Computed values

pristine Mo(110) after an uptake of 14.3 H atoms nm⁻², recoil ejection of MoH from the surface, kick along the outward normal to the group MoH as a whole with ligands that it shared with its neighbours, which has 10 Mo-Mo, 2 Mo-H and 2 H-Mo bonds to the surface and whose Mo lies 1.08 Å below the highest atom, 0.84 nm² cell at 0 K
functional: r2SCAN
mean Bader charge on the bonded H neighbors before the kick: -0.41 e
mean Bader charge on the bonded Mo neighbors before the kick: 0.24 e